Calculated properties

formula & symmetry & method & result \\
\hline
monoclinic ZrHfS6 & #6 & r2SCAN+rVV10 and r2SCAN & elastic stiffness C11 115 GPa; elastic stiffness C12 24.4 GPa; elastic stiffness C13 11.9 GPa; elastic stiffness C22 163 GPa; elastic stiffness C23 18.9 GPa; elastic stiffness C33 53.2 GPa \\
orthorhombic BaP2O6 & #19 & r2SCAN & elastic stiffness C44 15.5 GPa; elastic stiffness C55 29.6 GPa; elastic stiffness C66 26.9 GPa \\
Ba2Ca2BiSbSe & I4mm & r2SCAN+rVV10 and r2SCAN & elastic stiffness C11 87.7 GPa; elastic stiffness C12 10.2 GPa; elastic stiffness C13 10.4 GPa; elastic stiffness C33 82.0 GPa; elastic stiffness C44 13.6 GPa; elastic stiffness C66 20.7 GPa \\
cubic In4AsP3 & #215 & r2SCAN+rVV10 and r2SCAN & elastic stiffness C11 95.8 GPa; elastic stiffness C12 54.2 GPa; elastic stiffness C44 43.6 GPa \\
tetragonal AlAgSiO4 & #82 & r2SCAN & elastic stiffness C16 0.3 GPa \\
NbOI2 & C2 & r2SCAN+rVV10 and r2SCAN & elastic stiffness C46 -2.4 GPa \\
tetragonal AlInMgTe4 & #82 & r2SCAN+rVV10 and r2SCAN & elastic stiffness C11 42.4 GPa; elastic stiffness C12 22.7 GPa; elastic stiffness C13 23.8 GPa; elastic stiffness C33 43.5 GPa; elastic stiffness C44 22.8 GPa; elastic stiffness C66 22.5 GPa \\
tetragonal ZnBeSi2P4 & #82 & r2SCAN & elastic stiffness C16 0.8 GPa \\
monoclinic CdCu2SiTeSe3 & #8 & r2SCAN & elastic stiffness C44 34.5 GPa; elastic stiffness C55 34.6 GPa; elastic stiffness C66 16.2 GPa; elastic stiffness C15 0.6 GPa; elastic stiffness C25 -0.3 GPa; elastic stiffness C35 0.6 GPa \\
monoclinic NiCuP2O7 & #5 & r2SCAN+U and HSE06 & elastic stiffness C46 13.3 GPa \\
rhombohedral AgNO3 & #161 & r2SCAN & elastic stiffness C11 63.2 GPa; elastic stiffness C12 41.6 GPa; elastic stiffness C13 21.6 GPa; elastic stiffness C33 29.8 GPa; elastic stiffness C44 6.2 GPa; elastic stiffness C14 4.4 GPa \\
gamma-Zr(H2PO4)(PO4)·2H2O & - & r2SCAN+rVV10 and r2SCAN & elastic stiffness C11 89.0 GPa; elastic stiffness C12 8.3 GPa; elastic stiffness C13 12.2 GPa; elastic stiffness C22 149 GPa; elastic stiffness C23 7.6 GPa; elastic stiffness C33 30.6 GPa \\
orthorhombic Ga2PbO4 & #40 & r2SCAN & elastic stiffness C44 24.3 GPa; elastic stiffness C55 38.1 GPa; elastic stiffness C66 33.2 GPa \\
cubic SiO2 & #217 & r2SCAN & elastic stiffness C11 61.9 GPa; elastic stiffness C12 -1.2 GPa; elastic stiffness C44 19.9 GPa \\
benitoite-type TiBaGe3O9 & - & r2SCAN & elastic stiffness C11 160 GPa; elastic stiffness C12 61.0 GPa; elastic stiffness C13 80.0 GPa; elastic stiffness C33 203 GPa; elastic stiffness C44 44.1 GPa \\
orthorhombic GaScSr2Se5 & #36 & r2SCAN+rVV10 and r2SCAN & elastic stiffness C11 109 GPa; elastic stiffness C12 25.0 GPa; elastic stiffness C13 31.5 GPa; elastic stiffness C22 67.8 GPa; elastic stiffness C23 35.8 GPa; elastic stiffness C33 69.7 GPa \\
monoclinic Zn2Si2AsP3 & #5 & r2SCAN & elastic stiffness C11 165 GPa; elastic stiffness C12 63.6 GPa; elastic stiffness C13 41.2 GPa; elastic stiffness C22 142 GPa; elastic stiffness C23 61.1 GPa; elastic stiffness C33 165 GPa \\
orthorhombic Sr2Si5N8 & #31 & r2SCAN & elastic stiffness C44 112 GPa; elastic stiffness C55 106 GPa; elastic stiffness C66 53.0 GPa \\
orthorhombic AlY3O6 & #36 & r2SCAN & elastic stiffness C11 271 GPa; elastic stiffness C12 80.6 GPa; elastic stiffness C13 95.1 GPa; elastic stiffness C22 252 GPa; elastic stiffness C23 96.3 GPa; elastic stiffness C33 316 GPa \\
BaSO3 & Pm & r2SCAN & elastic stiffness C11 101 GPa; elastic stiffness C12 48.1 GPa; elastic stiffness C13 23.5 GPa; elastic stiffness C22 102 GPa; elastic stiffness C23 27.4 GPa; elastic stiffness C33 86.6 GPa \\
cubic Sn3As4 & #215 & r2SCAN+rVV10 and r2SCAN & elastic stiffness C11 68.2 GPa; elastic stiffness C12 33.3 GPa; elastic stiffness C44 34.3 GPa \\
RbLiCrO4 & P31c & r2SCAN & elastic stiffness C11 44.4 GPa; elastic stiffness C12 25.1 GPa; elastic stiffness C13 22.8 GPa; elastic stiffness C33 68.0 GPa; elastic stiffness C44 20.9 GPa; elastic stiffness C15 3.6 GPa \\
rhombohedral NH4Be2BO3F2 & #146 & r2SCAN+rVV10 and r2SCAN & elastic stiffness C11 243 GPa; elastic stiffness C12 70.1 GPa; elastic stiffness C13 23.1 GPa; elastic stiffness C33 34.4 GPa; elastic stiffness C44 21.9 GPa; elastic stiffness C14 10.8 GPa \\
tetragonal InScAg2S4 & #82 & r2SCAN & elastic stiffness C16 -0.2 GPa \\
brownmillerite In2Sr2O5 & - & r2SCAN & elastic stiffness C44 44.4 GPa; elastic stiffness C55 44.7 GPa; elastic stiffness C66 49.0 GPa \\
monoclinic V2ZnCuO7 & #5 & r2SCAN and HSE06 & elastic stiffness C46 -6.5 GPa \\
monoclinic In2S3 & #9 & r2SCAN+rVV10 and r2SCAN & elastic stiffness C46 -7.9 GPa \\
tetragonal RhFeTeO6 & #102 & r2SCAN+U and HSE06 & elastic stiffness C11 263 GPa; elastic stiffness C12 200 GPa; elastic stiffness C13 156 GPa; elastic stiffness C33 450 GPa; elastic stiffness C44 99.6 GPa; elastic stiffness C66 202 GPa \\
monoclinic Cr2CoSe3S & #8 & r2SCAN and HSE06 & elastic stiffness C46 2.8 GPa \\
orthorhombic Ti2NdLiO6 & #26 & r2SCAN & elastic stiffness C11 279 GPa; elastic stiffness C12 117 GPa; elastic stiffness C13 108 GPa; elastic stiffness C22 274 GPa; elastic stiffness C23 68.5 GPa; elastic stiffness C33 187 GPa \\
KH2PO3S & Cm & r2SCAN & elastic stiffness C11 36.9 GPa; elastic stiffness C12 26.9 GPa; elastic stiffness C13 13.9 GPa; elastic stiffness C22 59.1 GPa; elastic stiffness C23 8.1 GPa; elastic stiffness C33 42.0 GPa \\
tetragonal Ca4GeSe5 & #79 & r2SCAN+rVV10 and r2SCAN & elastic stiffness C11 116 GPa; elastic stiffness C12 26.5 GPa; elastic stiffness C13 15.7 GPa; elastic stiffness C33 115 GPa; elastic stiffness C44 24.2 GPa; elastic stiffness C66 36.4 GPa \\